crystal & symmetry & system & theory & result \\
\hline
Co$_7$Cu & Fm$\bar{3}$m & - & DFT (r2SCAN) & cell volume per atom 10.9 A^3/atom \\
Ta$_3$NbO$_6$ & P$\bar{1}$ & -1.2% [100] uniaxial strain & hybrid DFT (HSE06) & calculated band-gap energy 0.88 eV \\
MgSc$_2$SnN$_4$ & Pmm2 & - & DFT-PBEsol & calculated minimum direct band gap 0.678 eV \\
MoCr$_7$ & I4/mmm & at 6 GPa & DFT (LDA) & D(E) averaged from about 0.2 eV below to about 0.2 eV above E$_F$ 0.727 states/eV per atom \\